DFT results

Formula & System & Method & Remark & Result \\
\hline
ferroelectric orthorhombic hafnia & Sc–N complex (Sc_Hf–N_O), charge +1, at a 3-fold site of O, C1 symmetry, local vibrational mode: the only one, mainly a stretch of O-N & PBEsol at r²SCAN's lattice & its lab check passed, but had no case like this & harmonic vibrational frequency 970 cm-1 \\
rutile stannic oxide & H–N complex (H_i–N_O), charge 0, Cs symmetry, local vibrational mode: the 3rd highest of 4, a bend or wag of H across its bond to N & RPBE at r²SCAN's lattice & - & harmonic vibrational frequency 955 cm-1 \\
bare MgO(100) & band of the C-H stretch of CH3 bonded to N (the 2nd highest in wavenumber of 3 such; 2 modes per cell) at the reacting site after the step SiMe3(NMe2) → SiMe3* + NMe2*, 1.4 nm² cell & r²SCAN+rVV10 & such values missed their lab check in r2SCAN+rVV10; the product may have lower forms & harmonic freq. (intensity-weighted avg.) 2861 cm-1; 0→1 transition wavenumber (Morse oscillator estimate) 2729 cm-1; vibrational wavenumber in the harmonic approximation with hydrogen exchanged for deuterium 2087 cm-1 \\
Si(110) slab with H atoms on the remaining surface sites & band of the Ge-Cl stretch of Cl bonded to Ge (one mode per cell) at the reacting site after the step SiH2Cl2(g) → SiH2Cl* + Cl* (at two bonded surface atoms (bare Ge and bare Ge)), 1.3 nm² cell & GGA-PBEsol & the product may have lower forms; less sure, as it couples to atoms that were held & harmonic frequency 359 cm-1 \\
hydroxylated α-cristobalite SiO2(101) (single silanols, 4.9 OH/nm²) & band of the scissor of OH2 bonded to Y (one mode per cell) at the reacting site after the step Y-O-H* + HfCl4 → Y-O-HfCl3* + HCl (earlier: YCp3 binds at O-H and loses Cp as CpH, then H2O replaces the grafted group's Cp with OH, releasing CpH (twice)), 1.6 nm² cell & rev-vdW-DF2 & such values missed their lab check in r2SCAN+rVV10; one OH had gained or lost an atom beforehand, which the equation doesn't show; the product may have lower forms & harmonic frequency 1603 cm-1 \\
4H-silicon carbide & Ti–Si complex (Ti_Si–Si_C), 4H polytype, charge +3, Cs symmetry, local vibrational mode: the 4th highest of 6, mostly of atoms other than the defect's Si, in a phonon gap & r²SCAN & its lab check passed, but had no case like this; the ground state's spin is unsure & harmonic vibrational frequency 681 cm-1 \\
clean anatase TiO2(101) & band of the Mo-O stretch of O bonded to Mo (one mode per cell) at the reacting site before the step MoO2Cl* → MoO2* + Cl* (earlier: MoO2Cl2 dissociates at its bond to Cl), 1.2 nm² cell & GGA-PBEsol & such values missed their lab check in r2SCAN+rVV10 & harmonic frequency 1019 cm-1 \\
clean Si0.5Ge0.5(001)-2×1 & band of the Si-Si stretch of SiH2 bonded to two Si (mixed with the Si-Si stretch of SiH3 bonded to Si; one mode per cell) at the reacting site after the step Si2H6(g) → Si2H5* + H* (at the two atoms of one dimer (bare Si and bare Si)), 2.5 nm² cell & r²SCAN+rVV10 & the product may have lower forms & harmonic frequency 473 cm-1; vibrational wavenumber in the harmonic approximation with hydrogen exchanged for deuterium 430 cm-1 \\